Computed values

bilayer of WSSe (Se-W-S from the bottom) on WSSe (S-W-Se from the bottom) midway between AbA BcB and AbA CaC stacking, stacking listed bottom to top, anions in uppercase, under an out-of-plane electric field D/ε0, positive pointing up, fixed atomic positions
functional: LDA
remark: not checked against measurements
energy relative to AbA BcB stacking at 2 V/nm: 15.58 meV per unit cell

bilayer of MoSSe (S-Mo-Se from the bottom) on MoSSe (Se-Mo-S from the bottom) midway between AbA BcB and AbA CaC stacking, stacking listed bottom to top, anions in uppercase, under an out-of-plane electric field D/ε0, positive pointing up, fixed atomic positions
functional: LDA
remark: not checked against measurements
energy relative to AbA BcB stacking at 2 V/nm: 20.26 meV per unit cell